Computed values

Compound  Space group  Method  Result
TlTaOI4  C2/m  r2SCAN+rVV10  min. optical phonon freq. -44 cm⁻¹; max. Gamma-point phonon frequency (incl. LO/TO splitting) 551 cm⁻¹
rhombohedral perovskite CsGeBr₃  -  r2SCAN+rVV10  min. optical phonon freq. 38 cm⁻¹; max. Gamma-point phonon frequency (incl. LO/TO splitting) 210 cm⁻¹; total bandwidth of hyperbolic dispersion 49 cm⁻¹; lowest polar phonon frequency 38 cm⁻¹
NbICl4  C2/c  r2SCAN+rVV10  min. optical phonon freq. -96 cm⁻¹; max. Gamma-point phonon frequency (incl. LO/TO splitting) 416 cm⁻¹
TaO₂Br  #63  r2SCAN+rVV10  min. optical phonon freq. 50 cm⁻¹; max. Gamma-point phonon frequency (incl. LO/TO splitting) 882 cm⁻¹
TlAgZnTe₂  #119  r2SCAN+rVV10  min. optical phonon freq. -22 cm⁻¹; max. Gamma-point phonon frequency (incl. LO/TO splitting) 169 cm⁻¹
monoclinic Na₂ZrCl₆  -  r2SCAN+rVV10  min. optical phonon freq. 35 cm⁻¹; max. Gamma-point phonon frequency (incl. LO/TO splitting) 355 cm⁻¹; frequency of Na vibrating in phase with its periodic images 139 cm⁻¹
Al(N₃)Cl₂  #12  r2SCAN+rVV10  min. optical phonon freq. 123 cm⁻¹; max. Gamma-point phonon frequency (incl. LO/TO splitting) 2391 cm⁻¹; total bandwidth of hyperbolic dispersion 416 cm⁻¹; lowest polar phonon frequency 188 cm⁻¹
CaBeB₂O₅  #5  r2SCAN+rVV10  min. optical phonon freq. 171 cm⁻¹; max. Gamma-point phonon frequency (incl. LO/TO splitting) 1552 cm⁻¹; total bandwidth of hyperbolic dispersion 533 cm⁻¹
Sn₃O₄  #12  r2SCAN+rVV10  min. optical phonon freq. 82 cm⁻¹; max. Gamma-point phonon frequency (incl. LO/TO splitting) 713 cm⁻¹; total bandwidth of hyperbolic dispersion 388 cm⁻¹
YCu5Sn  Pnma  r2SCAN  min. optical phonon freq. 61 cm⁻¹; maximum phonon frequency ω_max at the Gamma point (no NAC) 282 cm⁻¹; frequency of Y vibrating in phase with its periodic images 133 cm⁻¹
KBeBr₃  #71  r2SCAN+rVV10  min. optical phonon freq. -21 cm⁻¹; max. Gamma-point phonon frequency (incl. LO/TO splitting) 607 cm⁻¹
Li₂TiCl₆  #12  r2SCAN+rVV10  min. optical phonon freq. 91 cm⁻¹; max. Gamma-point phonon frequency (incl. LO/TO splitting) 437 cm⁻¹; total bandwidth of hyperbolic dispersion 192 cm⁻¹; lowest polar phonon frequency 119 cm⁻¹